Simulation summary

Q: What does r²SCAN-D4//ωB97X-D3(BJ) give for the gas-phase ion-pair formation e⁻ + VCl3(OtBu) → VCl2(OtBu)⁺ + Cl⁻ + e⁻ (remark: not checked against measurements)?
A: The thermochemical threshold Eth(0 K) is 7.71 eV.

Task: estimate the RPBE ΔSCF on r²SCAN+rVV10 geometries result for an O atom (in C11H10Co2O5; bonded to C, and to 2 W of the surface) of the adsorbed product of the step CCTBA → CO* + C11H10Co2O5* (CCTBA dissociates at its Co-C bond) on bare W(110) (coverage 0.88 per nm²) (remark: not checked against measurements; the product may have lower forms).
Answer: ΔEB(O 1s) + Φ(adsorbate-free surface), relative to gaseous Co2(CO)6(HC≡CtBu), O bonded to C -3.18 eV

Task: estimate the r²SCAN+rVV10 result for antipolar orthorhombic Pbca ZrO2 with 1.56% uncompensated O vacancies on the O sites (Zr32O63 supercell in its lowest-energy orientation, clamped to the +2% biaxially strained (111) plane of the polar phase).
Answer: average AIM (Bader) charge of Zr 2.65 e and average AIM (Bader) charge of O -1.35 e

Task: estimate the harmonic transition-state theory on optB88-vdW//rev-vdW-DF2 result for the reaction Si2H6* → SiH3SiH2* + H* on Ni-terminated δ-Ni2Si(100) (axes b < a < c) precovered with 13.4 Si per nm² (slab area 1.05 × 10⁻¹⁴ cm² per cell) (remark: the same calculation in rev-vdW-DF2 missed its lab check on clean surfaces' barriers; the surface itself rearranges).
Answer: lg(k_fwd/s⁻¹) at 200 °C 5.8, lg(k_fwd/s⁻¹) at 300 °C 6.8, lg(k_fwd/s⁻¹) at 400 °C 7.6, lg(k_rev/s⁻¹) at 300 °C, site-normalised, unit coverages -3.3 and log10 of the probability of reaction per surface impingement from the gas at 300 °C -3.9

Task: estimate the GGA-PBEsol result for an interstitial boron atom in diamond cubic Si (Fd-3m) (charge state -1) (remark: rough, as its electronic state depends on the k-points; sensitive to a small gap between the defect's levels).
Answer: minimum principal value of the onsite force-constant tensor Φii of the boron atom 7.0 eV/Å², on-site force constant of B along the intermediate principal axis 10.7 eV/Å² and maximum principal value of the onsite force-constant tensor Φii of the boron atom 21.9 eV/Å²

Q: What does harmonic transition-state theory on RPBE//rev-vdW-DF2 give for the reaction Al(CH3)(Cp)* → Al(CH3)* + (Cp)* on Al-terminated NiAl(100) (remark: no saddle, as the path falls straight to the products)?
A: The lg(k_rev/s⁻¹) at 300 °C, site-normalised, unit coverages is 0.0.

Task: estimate the ωB97X-D3(BJ) result for the gas-phase ligand exchange ScH2Br + BH3 → ScH3 + BH2Br.
Answer: reaction entropy change ΔS at 298 K and a pressure of 1 bar -0.8 J/(mol K) and zero-point energy correction to the reaction enthalpy -5.5 kJ mol⁻¹

Task: estimate the rev-vdW-DF2 result for the band of the O-H stretch of weakly hydrogen-bonded OH bonded to Si (the lower in wavenumber of 2 such; one mode per cell) at the reacting site after the step O-MoOCl3* + H2O → O-MoOCl2(OH)* + HCl (earlier: MoOCl4 binds at O-H and loses Cl as HCl) on (101)-oriented alpha-cristobalite SiO2 with 4.9 Q3 Si-OH surface sites per nm² (computational cell 1.6 nm² in area) (remark: not checked against measurements; the product may have lower forms).
Answer: integrated IR absorption intensity per cell, polarised along the surface normal 140 km/mol

Task: estimate the r²SCAN result for a Zn atom (bonded to 4 O; to 5 O without the defect; 3.97 Å from the defect) at an O vacancy holding two H (charge +2; as one H on metal and a hydroxyl; the missing O was bonded to 2 In and 1 Ga; nearest metals Ga at 1.7 Å, In at 2.3 Å, In at 2.9 Å, In at 3.3 Å and Zn at 3.4 Å) in amorphous In-Ga-Zn oxide (In:Ga:Zn = 3:1:1) (remark: not checked against measurements; a learned potential made the glass; includes a lasting rearrangement of the glass; without the cell's charged background, about 0.2 eV higher per unit of positive charge; with the core hole its sign may differ).
Answer: ΔEB(Zn 1s, initial state) with respect to the pristine-film Zn average -0.21 eV and Zn 1s BE shift (initial state only, same atom, defective minus pristine) 0.14 eV

Q: What does LAK ΔSCF on r²SCAN geometries give for an O atom (neighbours Zn at 1.89 Å (which has 4 O), Zn at 2.02 Å (4 O), Ga at 2.02 Å (5 O), Zn at 2.03 Å (4 O); 3.12 Å from the defect) at an O vacancy with one H 3.6 Å away (charge -1; as H on metal; the missing O was bonded to 4 Zn; the metals nearest to the vacant site are Zn at 1.6 Å, In at 1.6 Å, Zn at 1.9 Å, Zn at 3.3 Å and Zn at 3.5 Å) in amorphous In-Ga-Zn-O (In:Ga:Zn = 1:3:6) (remark: not checked against measurements; a learned potential made the glass; metals trap two of the electrons, and in HSE06 such forms are almost never as stable as charge +1; without the cell's charged background, about 0.2 eV higher per unit of positive charge)?
A: The O 1s chemical shift in binding energy, referenced to the average of all O sites in the defect-free film is -0.44 eV.

Q: What does PBEsol on r²SCAN geometries give for N on O's site (1.5 Å into the monoclinic HfO2(010) from the electrode's outer plane; nearest its centre are N at 0.0 Å, Ti at 1.8 Å and Ti at 2.0 Å) in a stack of TiN(001)/monoclinic HfO2(010)/TiN(001) capacitor with excess oxygen (7.5 atoms/nm²) (remark: atoms' shifts narrowly missed their lab check; one small model of the interface; includes a wider rearrangement of the stack)?
A: The initial-state contribution to the defect-induced N 1s binding-energy shift of an atom 2.8 Å from the defect's center is -0.15 eV, the initial-state contribution to the defect-induced O 1s binding-energy shift of an atom 2.8 Å from the defect's center is 0.02 eV, the initial-state contribution to the defect-induced O 1s binding-energy shift of an atom 2.9 Å from the defect's center is -0.48 eV, the initial-state contribution to the defect-induced N 1s binding-energy shift of an atom 2.9 Å from the defect's center is 0.09 eV, the initial-state contribution to the defect-induced Ti 2p binding-energy shift of an atom 2.9 Å from the defect's center is 0.02 eV and the initial-state contribution to the defect-induced O 1s binding-energy shift ΔEB of an individual atom 3.0 Å from the defect center (algebraically lower of 2 distinct shifts at that distance) is 0.04 eV.

Task: estimate the HSE06 on r²SCAN geometries result for an O atom (bonded to 2 In and 1 Ga at 1.84 to 2.30 Å) in non-crystalline In-Ga oxide of metal composition In:Ga = 3:1 (non-defective cell, melt-quench realization 8) (remark: such values missed their lab check; a learned potential made the glass).
Answer: NQCC C_Q for ¹⁷O 5.34 MHz

Task: estimate the GGA-PBEsol result for cubic zinc-blende BeO with 8.33% of the cations substituted by Zn (σ = 0, single SQS configuration, Be44Zn4O48) (remark: not checked against measurements).
Answer: unit-cell parameter a 3.862 Å

Task: estimate the HSE06 ΔSCF on r²SCAN+rVV10 geometries result for a Zr atom (in C4H12N2Zr; bonded to 2 N, and to 4 O of the surface) of the adsorbed product of the step O-H* + O-Zr(NMe2)3* → (O)2Zr(NMe2)2* + HNMe2 (earlier: Zr(NMe2)4 binds at O-H and loses NMe2 as HNMe2) on hydroxylated monoclinic ZrO2 (-111) facet with 4.5 μ-OH groups per nm² (coverage 0.75 × 10¹⁴ cm⁻²) (remark: its lab check passed, but had no case like this; the product may have lower forms; less sure for a transition metal in a compound).
Answer: zirconium 3d5/2 core-electron binding energy shift (ΔCEBE) from the same level in the substrate -0.98 eV

Task: estimate the ωB97X-D3(BJ) result for the prereaction complex for the ligand exchange HfH2Cl2(g) + AlH3(g) → HfH3Cl(g) + AlH2Cl(g) (spin-zero state).
Answer: S − ΣS(free reactants) at 298 K, 1 bar -151.0 J/(mol K), d(Hf–Al) of the additional bond between the reactants 2.64 Å, MBO of the extra Hf–Al bond between the two reactants 0.55, d(Hf–H) of the additional bond between the reactants 2.13 Å, MBO of the extra Hf–H bond between the two reactants 0.31 and d(H–Al) of the additional bond between the reactants 1.65 Å

Q: What does r²SCAN+rVV10 give for the etch step (*Ge)GeBr3 + H2O(g) → *GeH + GeBr3(OH)(g) (H2O breaking the last Ge-Ge back bond) on slab of Ge(111) whose top-layer atoms are each capped with one H (simulation box with 1.25 nm² in-plane area) (remark: its k-points omit Γ, so the gap may be too wide)?
A: The slab valence band maximum (VBM) including surface states, relative to vacuum, before reaction is -5.28 eV, the pre-reaction lowest unoccupied energy level of the slab with respect to vacuum is -3.79 eV and the slab HOMO energy vs. vacuum after reaction, with any gas-phase product removed is -4.69 eV.